PET-OMat-S (machine-learned potential) gives Cs$_2$TlBr$_3$ in Immm, #71 a polycrystalline shear modulus in the Voigt-Reuss-Hill approximation of 5.61 GPa, an E$_{VRH}$ of 14.50 GPa, a Poisson's ratio (Voigt–Reuss–Hill average) of 0.292, a longitudinal sound speed in the polycrystalline material of 2.123 km s⁻¹, an aggregate shear-wave velocity V$_S$ of 1.151 km s⁻¹ and a Debye temperature (elastic) of 106.4 K. SevenNet-0 (machine-learned potential) gives Mn$_4$CoRh$_7$Al$_4$ in P$\bar{4}$3m, #215 a polycrystalline shear modulus in the Voigt-Reuss-Hill approximation of 49.70 GPa, an E$_{VRH}$ of 138.0 GPa, an elastic stiffness constant C$_{11}$ of 240.4 GPa, an elastic stiffness constant C$_{12}$ of 187.6 GPa, an elastic stiffness constant C$_{44}$ of 75.79 GPa and a Poisson's ratio (Voigt–Reuss–Hill average) of 0.388. PET-OMat-S (machine-learned potential) predicts that Ti$_2$Pt$_2$In in P4/mbm, #127 has a polycrystalline shear modulus in the Voigt-Reuss-Hill approximation of 55.35 GPa, an E$_{VRH}$ of 147.8 GPa, an elastic stiffness constant C$_{11}$ of 219.0 GPa, an elastic stiffness constant C$_{12}$ of 135.4 GPa, an elastic stiffness constant C$_{13}$ of 116.8 GPa and an elastic stiffness constant C$_{33}$ of 184.6 GPa. PET-OMat-S (machine-learned potential) gives Ca3In2As4 in C2/m a polycrystalline shear modulus in the Voigt-Reuss-Hill approximation of 13.29 GPa, an E$_{VRH}$ of 35.65 GPa, a Poisson's ratio (Voigt–Reuss–Hill average) of 0.341, a longitudinal sound speed in the polycrystalline material of 3.474 km s⁻¹, an aggregate shear-wave velocity V$_S$ of 1.706 km s⁻¹ and a Debye temperature (elastic) of 191.9 K. PET-OMat-S (machine-learned potential) gives Ba2Pd6GaAs in R-3m a polycrystalline shear modulus in the Voigt-Reuss-Hill approximation of 20.31 GPa, an E$_{VRH}$ of 56.02 GPa, an elastic stiffness constant C$_{11}$ of 120.0 GPa, an elastic stiffness constant C$_{12}$ of 65.15 GPa, an elastic stiffness constant C$_{13}$ of 59.12 GPa and an elastic stiffness constant C$_{33}$ of 96.03 GPa. MACE-MPA-0 (machine-learned potential) predicts that Mg2ScTaO6 in R3 has a polycrystalline shear modulus in the Voigt-Reuss-Hill approximation of 86.81 GPa, an E$_{VRH}$ of 220.0 GPa, an elastic stiffness constant C$_{11}$ of 283.6 GPa, an elastic stiffness constant C$_{12}$ of 109.3 GPa, an elastic stiffness constant C$_{13}$ of 94.41 GPa and an elastic stiffness constant C$_{33}$ of 256.1 GPa. SevenNet-0 (machine-learned potential) predicts that Mn$_4$HgO$_5$ in I4/m, #87 has a polycrystalline shear modulus in the Voigt-Reuss-Hill approximation of 40.95 GPa, an E$_{VRH}$ of 110.8 GPa, an elastic stiffness constant C$_{11}$ of 149.6 GPa, an elastic stiffness constant C$_{12}$ of 83.84 GPa, an elastic stiffness constant C$_{13}$ of 126.3 GPa and an elastic stiffness constant C$_{33}$ of 239.2 GPa. PBEsol+U predicts that Sr3CaO4 in Pm-3m has a polycrystalline shear modulus in the Voigt-Reuss-Hill approximation of 63.23 GPa, an E$_{VRH}$ of 156.2 GPa, an elastic stiffness constant C$_{11}$ of 193.1 GPa, an elastic stiffness constant C$_{12}$ of 50.99 GPa and an elastic stiffness constant C$_{44}$ of 58.51 GPa. PET-OMat-S (machine-learned potential) gives CsMg$_3$CdP$_3$ in Pmm2, #25 a polycrystalline shear modulus in the Voigt-Reuss-Hill approximation of 17.11 GPa, an E$_{VRH}$ of 42.70 GPa, a Poisson's ratio (Voigt–Reuss–Hill average) of 0.247, a longitudinal sound speed in the polycrystalline material of 3.936 km s⁻¹, an aggregate shear-wave velocity V$_S$ of 2.280 km s⁻¹ and a Debye temperature (elastic) of 254.6 K. PET-OMAD-S (machine-learned potential) predicts that Li$_2$Al$_2$SeS$_3$ in Amm2, #38 (ordered, space group P1, 50% unlike pairs) has a polycrystalline shear modulus in the Voigt-Reuss-Hill approximation of 17.23 GPa, an E$_{VRH}$ of 45.25 GPa, a highest Γ-point phonon frequency of the simulation cell of 484.8 cm-1, a total energy with respect to the C2-ordered phase of 119.7 meV per atom, a Poisson's ratio (Voigt–Reuss–Hill average) of 0.313 and a longitudinal sound speed in the polycrystalline material of 5.051 km s⁻¹. PET-OMAD-S (machine-learned potential) predicts that Ta2Nb2VN5 in P-6m2 has a polycrystalline shear modulus in the Voigt-Reuss-Hill approximation of 201.9 GPa, an E$_{VRH}$ of 497.6 GPa, an elastic stiffness constant C$_{11}$ of 556.8 GPa, an elastic stiffness constant C$_{12}$ of 173.9 GPa, an elastic stiffness constant C$_{13}$ of 154.8 GPa and an elastic stiffness constant C$_{33}$ of 719.8 GPa. PBEsol predicts that CdMn$_2$O$_4$ in Imma, #74 has a polycrystalline shear modulus in the Voigt-Reuss-Hill approximation of 47.21 GPa, an E$_{VRH}$ of 126.9 GPa, a largest atomic spin magnetic moment of 3.781 μB, a Poisson's ratio (Voigt–Reuss–Hill average) of 0.344, a longitudinal sound speed in the polycrystalline material of 5.775 km s⁻¹ and an aggregate shear-wave velocity V$_S$ of 2.814 km s⁻¹. MACE-MPA-0 (machine-learned potential) predicts that Ag$_5$CuO$_2$Te in P4/mmm, #123 has a polycrystalline shear modulus in the Voigt-Reuss-Hill approximation of 4.63 GPa, an E$_{VRH}$ of 13.54 GPa, an elastic stiffness constant C$_{11}$ of 77.52 GPa, an elastic stiffness constant C$_{12}$ of 46.57 GPa, an elastic stiffness constant C$_{13}$ of 51.06 GPa and an elastic stiffness constant C$_{33}$ of 66.31 GPa. MACE-MPA-0 (machine-learned potential) gives RbCrS$_2$O$_8$ in P$\bar{3}$, #147 a polycrystalline shear modulus in the Voigt-Reuss-Hill approximation of 25.20 GPa, an E$_{VRH}$ of 59.37 GPa, an elastic stiffness constant C$_{11}$ of 83.83 GPa, an elastic stiffness constant C$_{12}$ of 7.35 GPa, an elastic stiffness constant C$_{13}$ of 15.22 GPa and an elastic stiffness constant C$_{33}$ of 42.68 GPa. r²SCAN gives gadolinium gallium garnet (Gd$_3$Ga$_5$O$_{12}$) a polycrystalline shear modulus in the Voigt-Reuss-Hill approximation of 86.61 GPa, an E$_{VRH}$ of 222.8 GPa, an elastic stiffness constant C$_{11}$ of 284.4 GPa, an elastic stiffness constant C$_{12}$ of 118.2 GPa, an elastic stiffness constant C$_{44}$ of 89.02 GPa and a largest atomic spin magnetic moment of 6.937 μB. Experimentally, it has a shear modulus of 88 GPa (garnet, single crystal, average from measured elastic constants, Brillouin scattering), a Young's modulus of 225 GPa (garnet, single crystal, average from measured elastic constants, Brillouin scattering), a C11 of 287 GPa (garnet), a C12 of 114 GPa (garnet, single crystal, 298 K) and a C44 of 90.3 GPa (garnet, single crystal, 293 K). MACE-MPA-0 (machine-learned potential) gives Al$_7$P$_4$As$_3$ in R3m, #160 a polycrystalline shear modulus in the Voigt-Reuss-Hill approximation of 39.88 GPa, an E$_{VRH}$ of 104.3 GPa, an elastic stiffness constant C$_{11}$ of 152.2 GPa, an elastic stiffness constant C$_{12}$ of 63.60 GPa, an elastic stiffness constant C$_{13}$ of 53.89 GPa and an elastic stiffness constant C$_{33}$ of 166.0 GPa. PET-OMat-S (machine-learned potential) gives ZrRhPdCu in Pmmm, #47 a polycrystalline shear modulus in the Voigt-Reuss-Hill approximation of 76.40 GPa, an E$_{VRH}$ of 199.3 GPa, a Poisson's ratio (Voigt–Reuss–Hill average) of 0.304, a longitudinal sound speed in the polycrystalline material of 5.253 km s⁻¹, an aggregate shear-wave velocity V$_S$ of 2.787 km s⁻¹ and a Debye temperature (elastic) of 373.0 K. PET-OMAD-S (machine-learned potential) predicts that Mg$_3$In$_2$Ga$_3$ in Immm, #71 has a polycrystalline shear modulus in the Voigt-Reuss-Hill approximation of 9.23 GPa, an E$_{VRH}$ of 25.98 GPa, a Poisson's ratio (Voigt–Reuss–Hill average) of 0.408, a longitudinal sound speed in the polycrystalline material of 3.375 km s⁻¹, an aggregate shear-wave velocity V$_S$ of 1.329 km s⁻¹ and a Debye temperature (elastic) of 164.3 K. PET-OMat-S (machine-learned potential) gives MnFeRhGe in F$\bar{4}$3m, #216 a polycrystalline shear modulus in the Voigt-Reuss-Hill approximation of 72.58 GPa, an E$_{VRH}$ of 191.7 GPa, an elastic stiffness constant C$_{11}$ of 239.2 GPa, an elastic stiffness constant C$_{12}$ of 147.2 GPa, an elastic stiffness constant C$_{44}$ of 98.56 GPa and a Poisson's ratio (Voigt–Reuss–Hill average) of 0.320. EAM (force field) gives WMo$_2$Co in R$\bar{3}$m, #166 (remark: doubtful: it relaxed to a cell whose proportions differ from the given one's by over 8%) a polycrystalline shear modulus in the Voigt-Reuss-Hill approximation of 46.47 GPa, an E$_{VRH}$ of 124.9 GPa, an elastic stiffness constant C$_{11}$ of 206.0 GPa, an elastic stiffness constant C$_{12}$ of 95.12 GPa, an elastic stiffness constant C$_{13}$ of 86.18 GPa and an elastic stiffness constant C$_{33}$ of 254.0 GPa. SevenNet-l3i5+D3(BJ) (machine-learned potential) predicts that LaFI$_2$ in P6$_3$/mmc, #194 has a polycrystalline shear modulus in the Voigt-Reuss-Hill approximation of 11.26 GPa, an E$_{VRH}$ of 29.42 GPa, an elastic stiffness constant C$_{11}$ of 69.21 GPa, an elastic stiffness constant C$_{12}$ of 31.05 GPa, an elastic stiffness constant C$_{13}$ of 7.60 GPa and an elastic stiffness constant C$_{33}$ of 28.97 GPa. SevenNet-l3i5 (machine-learned potential) gives RbKNaAs in P6$_3$mc, #186 a polycrystalline shear modulus in the Voigt-Reuss-Hill approximation of 7.80 GPa, an E$_{VRH}$ of 19.76 GPa, an elastic stiffness constant C$_{11}$ of 27.43 GPa, an elastic stiffness constant C$_{12}$ of 12.09 GPa, an elastic stiffness constant C$_{13}$ of 8.79 GPa and an elastic stiffness constant C$_{33}$ of 17.26 GPa. PET-OMAD-S (machine-learned potential) predicts that BaAu2Si in P63/mmc has a polycrystalline shear modulus in the Voigt-Reuss-Hill approximation of 22.85 GPa, an E$_{VRH}$ of 60.74 GPa, an elastic stiffness constant C$_{11}$ of 105.3 GPa, an elastic stiffness constant C$_{12}$ of 54.69 GPa, an elastic stiffness constant C$_{13}$ of 33.95 GPa and an elastic stiffness constant C$_{33}$ of 86.20 GPa. PET-MAD-S 1.6 (machine-learned potential) gives Mg$_2$HgSe$_2$Te in Cmc2$_1$, #36 a polycrystalline shear modulus in the Voigt-Reuss-Hill approximation of 15.77 GPa, an E$_{VRH}$ of 42.15 GPa, a Poisson's ratio (Voigt–Reuss–Hill average) of 0.337, a longitudinal sound speed in the polycrystalline material of 3.574 km s⁻¹, an aggregate shear-wave velocity V$_S$ of 1.773 km s⁻¹ and a Debye temperature (elastic) of 191.7 K.